First-principles data

[DFT (r2SCAN)] amorphous InGaZnO4 (cooled at 3 K/ps), Ga atom (bonded to 4 O; 3.96 Å from the defect) at an O vacancy (charge 0; the missing O was bonded to 3 In and 1 Zn; nearest metals Zn at 1.7 Å, In at 1.8 Å, In at 2.6 Å, In at 3.1 Å and In at 3.3 Å) (remark: such values missed their lab check; a learned potential made the glass): quadrupole interaction constant C_Q of the ⁷¹Ga nucleus = -14.1 MHz, EFG tensor asymmetry = 0.74